Calculated properties

At the LDA level, alpha-tantalum(110) (9.3 Å thick) shows a N(E) within ~0.2 eV of E$_F$ of 1.326 states/eV per atom.
According to LDA, a (0001) film of Ni (about 10 Å thick) has a N(E) within ~0.2 eV of E$_F$ of 2.020 states/eV per atom, a spin polarisation in the vicinity of the Fermi level of -82.36 % and a largest local magnetic moment (spin contribution) of 0.674 μ_B.
According to rev-vdW-DF2, HfTa2C3 [I4/mmm] has a N(E) within ~0.2 eV of E$_F$ of 0.284 states/eV per atom.
According to LDA, rock-salt indium nitride(001) (18.6 Å thick) has a N(E) within ~0.2 eV of E$_F$ of 0.068 states/eV per atom.
At the GGA-PBEsol level, CuAu-type PtNi(110) (7.6 Å thick) shows a N(E) within ~0.2 eV of E$_F$ of 2.103 states/eV per atom.
At the GGA-PBE level, fcc copper(111) (22.6 Å thick) shows a N(E) within ~0.2 eV of E$_F$ of 0.313 states/eV per atom.
At the GGA-PBEsol level, the (110) surface of RuCoAl2 [P4/mmm] (4.1 Å film) shows a N(E) within ~0.2 eV of E$_F$ of 1.530 states/eV per atom.
According to GGA-PBE, the (100) surface of HfNb3N4 [Imm2] (7.5 Å film) has a N(E) within ~0.2 eV of E$_F$ of 0.610 states/eV per atom.
At the GGA-PBEsol level, the (110) surface of HfTiN2 [P4/mmm] (4.3 Å film) shows a N(E) within ~0.2 eV of E$_F$ of 0.510 states/eV per atom.
According to GGA-PBEsol, CrB-type nickel monoboride(100) (5.8 Å thick) has a N(E) within ~0.2 eV of E$_F$ of 0.416 states/eV per atom.
At the r²SCAN level, the (110) surface of rock-salt TaC [Fm-3m] (7.8 Å film) (remark: doubtful: the k-mesh, or the interpolation on it, may be too coarse) shows a N(E) within ~0.2 eV of E$_F$ of 0.380 states/eV per atom.
At the GGA-PBE level, the (010) facet of CaLa$_5$ intermetallic [C2/m, #12] (3.8 Å thick) shows a N(E) within ~0.2 eV of E$_F$ of 2.172 states/eV per atom.
At the r²SCAN level, B2 BeNi(110) (7.3 Å thick) shows a N(E) within ~0.2 eV of E$_F$ of 0.460 states/eV per atom.
At the optB86b-vdW level, a (110) surface slab of PdZnAl intermetallic (≈8-Å-thick layer) shows a N(E) within ~0.2 eV of E$_F$ of 0.392 states/eV per atom.
At the GGA-PBE level, the (0001) surface of Mn3Sn [P63/mmc] (8.5 Å film) shows a N(E) within ~0.2 eV of E$_F$ of 1.071 states/eV per atom, a spin polarisation in the vicinity of the Fermi level of -5.69 % and a largest local magnetic moment (spin contribution) of 2.668 μ_B.
According to MS2, the (10-10) surface of TaV2Nb3N6 [P-62m] (8.7 Å film) has a N(E) within ~0.2 eV of E$_F$ of 0.617 states/eV per atom.
According to GGA-PBEsol, ordered Hf$_{0.5}$Zr$_{0.5}$C [R-3m, #166] has a N(E) within ~0.2 eV of E$_F$ of 0.151 states/eV per atom and a mean Fermi speed of 5.761 10⁵ m/s.
At the r²SCAN level, the (11-20) surface of ZrVC2 [R-3m] (6.2 Å film) shows a N(E) within ~0.2 eV of E$_F$ of 0.395 states/eV per atom.
According to rev-vdW-DF2, a 2D sheet of CuSnO$_2$ (copper tin oxide) [P4mm, #99] (1 ML) (remark: doubtful) has a N(E) within ~0.2 eV of E$_F$ of 0.258 states/eV per atom.
At the GGA-PBEsol level, a (100) surface slab of TiNbO$_4$ (titanium niobium oxide) (~13 Å thick ({110} of the parent tetragonal lattice), outermost O replaced by S) shows a N(E) within ~0.2 eV of E$_F$ of 0.501 states/eV per atom, a spin polarisation in the vicinity of the Fermi level of 12.18 % and a largest local magnetic moment (spin contribution) of 0.115 μ_B.
At the r²SCAN level, the (11-20) facet of MoRu intermetallic [P-6m2, #187] (4.1 Å thick) shows a N(E) within ~0.2 eV of E$_F$ of 1.140 states/eV per atom.
At the GGA-PBEsol level, ordered Ta$_{0.5}$Nb$_{0.5}$N(100) [Imm2, #44] (7.3 Å thick) shows a N(E) within ~0.2 eV of E$_F$ of 0.525 states/eV per atom.
At the r²SCAN level, a (110) surface slab of molybdenum (about 9 Å thick, with iron in place of the outermost molybdenum) shows a N(E) within ~0.2 eV of E$_F$ of 0.943 states/eV per atom, a spin polarisation in the vicinity of the Fermi level of -20.73 % and a largest local magnetic moment (spin contribution) of 2.979 μ_B.
According to GGA-PBE, ordered W$_{0.25}$Mo$_{0.75}$(110) [P4/mmm, #123] (6.7 Å thick) has a N(E) within ~0.2 eV of E$_F$ of 0.881 states/eV per atom.
According to GGA-PBE, the (110) facet of MnCoPd$_2$ intermetallic [Pmmm, #47] (6.7 Å thick) has a N(E) within ~0.2 eV of E$_F$ of 1.001 states/eV per atom, a spin polarisation in the vicinity of the Fermi level of -74.50 % and a largest local magnetic moment (spin contribution) of 3.986 μ_B.
At the r²SCAN level, CoCu5 [P2/m] shows a N(E) within ~0.2 eV of E$_F$ of 0.469 states/eV per atom, a spin polarisation in the vicinity of the Fermi level of -39.34 % and a largest local magnetic moment (spin contribution) of 1.844 μ_B.
At the GGA-PBEsol level, yttrium nickel borocarbide(100) [I4/mmm, #139] (5.3 Å thick) shows a N(E) within ~0.2 eV of E$_F$ of 0.506 states/eV per atom.
According to GGA-PBEsol, the (100) facet of Zr$_2$N (zirconium nitride) [P4$_2$/mnm, #136] (5.4 Å thick) has a N(E) within ~0.2 eV of E$_F$ of 1.298 states/eV per atom.
At the LDA level, Ge5Si2C [P3m1] shows a N(E) within ~0.2 eV of E$_F$ of 0.083 states/eV per atom.
According to GGA-PBE, TiNbGe$_2$ (titanium niobium germanide) [Cmmm, #65] has a N(E) within ~0.2 eV of E$_F$ of 0.527 states/eV per atom and a mean Fermi speed of 4.196 10⁵ m/s.
At the r²SCAN level, the (100) facet of MgSc$_2$Ga$_2$ intermetallic [P4/mbm, #127] (3.6 Å thick) shows a N(E) within ~0.2 eV of E$_F$ of 1.136 states/eV per atom.
At the GGA-PBE level, FeSi-type PtAl(001) (4.9 Å thick) shows a N(E) within ~0.2 eV of E$_F$ of 0.535 states/eV per atom.